Calculated properties

When the H_{i}–Sc_{Hf} center in ordered Hf0.5Zr0.5O2 (space group Pc, monoclinic) (polar orthorhombic phase, Hf and Zr in alternate (001) planes, charge -1, spin 1/2, about C1 symmetry, nucleus: H with 1 O at 1.00 Å, 1 Sc at 2.36 Å and 1 Hf at 2.42 Å, part of the defect, 2.6 Å from the atom with the most spin) is calculated with HSE06 hybrid DFT (remark: this charge is never the stable one), the smallest-magnitude principal value of the ¹H hyperfine tensor is -10.0 MHz, the ¹H hyperfine parameter A2 (principal values ordered by magnitude) is -13.8 MHz and the strongest principal component of the ¹H hyperfine interaction is 39.3 MHz.
We ran HSE06 hybrid DFT on the H_{i}–Zn_{Sn} center in rutile SnO2 (space group P4_2/mnm, tetragonal) (charge 0, spin 1/2, about C1 symmetry, nucleus: H with 1 O at 0.98 Å, part of the defect, 2.97 Å from the atom with the most spin) and found that its smallest-magnitude principal value of the ¹H hyperfine tensor is -2.39 MHz, its ¹H hyperfine parameter A2 (principal values ordered by magnitude) is -2.72 MHz and its strongest principal component of the ¹H hyperfine interaction is 5.21 MHz.
We ran HSE06 hybrid DFT on La on Hf's site next to interstitial H in HfO2 (space group Pca21) (charge -1, spin 1/2, about C1 symmetry, nucleus: H with 1 O at 1.61 Å, 2 Hf at 2.21 to 2.48 Å and 1 La at 2.34 Å, part of the defect and with the most spin) (remark: this charge is never the stable one; the electron may be partly the host's own) and found that its smallest-magnitude principal value of the ¹H hyperfine tensor is 866 MHz, its ¹H hyperfine parameter A2 (principal values ordered by magnitude) is 875 MHz and its strongest principal component of the ¹H hyperfine interaction is 887 MHz.